orthorhombic Pd-Sn compound Pd4Sn [Cmmm, no. 65] | r²SCAN | surface energy of the lowest termination of the easiest face 0.96 J/m² | work function of the lowest termination of the easiest face 4.73 eV
tetragonal titanium tin oxide (TiSn2O4) [P42/mbc, no. 135] | GGA-PBEsol | density 5.46 g/cm³ | energy above competing phases 8 meV/atom
monoclinic TbAs3Se6 [P21/m, no. 11] | r²SCAN+rVV10 | density 5.73 g/cm³ | energy above competing phases 33 meV/atom
C49 HfSi2 [Cmcm], dilute In solute | r²SCAN | heat of solution of In 0.74 eV | heat of solution of In at saturation 0.74 eV | change of volume by one atom of In 8.2 Å³
triclinic lanthanum magnesium chromium oxide (La2MgCrO6) [P-1, no. 2] | HSE | theoretical least direct gap 2.18 eV
MgFeSiO4 [Pnma] | r²SCAN+U | shear modulus 68 GPa | Young's modulus 175 GPa
monoclinic lutetium bismuth tantalum oxide (LuBi3Ta12O36) [Cm, no. 8] | r²SCANh | net moment 0.00 μB/atom
triclinic Bi2AsS2 [P-1, no. 2] | HSE | theoretical least direct gap 1.26 eV | theoretical band gap with spin-orbit coupling 0.47 eV
monoclinic CdCu2GeSe2S2 [C2, no. 5], Fe_Ge | r²SCAN, against HSE06's band edges | defect's acceptor level, above the valence-band top 0.07 eV | defect's deepest level, from the nearer band edge 0.07 eV
tetragonal Cu15Mg8Ge8NbTe32 [I-4, no. 82] | r²SCAN+rVV10 | bulk modulus 51 GPa
rhombohedral Ti-Ir-Al compound Ti3Ir3Al2 (0001) surface [R3m, no. 160] | r²SCAN | surface energy 1.99 J/m2
triclinic TeSO5 [P-1, no. 2] | r²SCAN+rVV10 | depth of the self-trapped hole's level 2.69 eV | hole self-trapping energy 1.07 eV